Simulation summary

We ran scalar-relativistic r²SCAN on the isolated neutral Cd–Tl diatomic system (most stable electronic state found) and found that its HOMO energy at 0.9 Å is -6.55 eV, its HOMO energy at 1 Å is -6.69 eV, its HOMO energy at 1.1 Å is -5.71 eV, its HOMO energy at 1.2 Å is -4.69 eV, its HOMO energy at 1.3 Å is -5.31 eV and its HOMO energy at 1.4 Å is -5.06 eV.
When the isolated neutral Ge–Sr diatomic system (most stable electronic state found) is calculated with scalar-relativistic r²SCAN, the HOMO energy at 1.3 Å is -3.69 eV, the HOMO energy at 1.4 Å is -3.62 eV, the HOMO energy at 1.5 Å is -3.53 eV, the HOMO energy at 1.6 Å is -3.42 eV, the HOMO energy at 1.8 Å is -3.19 eV and the HOMO energy at 2 Å is -2.98 eV.